r²SCAN+rVV10 gives a surface Mo atom (bonded to 10 Mo, and to C and O of the adsorbate; level with the adsorbate-free surface's top heavy atom; one of 2 alike) beside intact adsorbed CoCp(CO)2 on bare Mo(110) (coverage 0.89 per nm²) a shortest bond length Mo-Mo of 2.66 Å, a longest bond length Mo-Mo of 3.18 Å, a bond length Mo-C (to the adsorbate) of 2.18 Å and a bond length Mo-O (to the adsorbate) of 2.18 Å.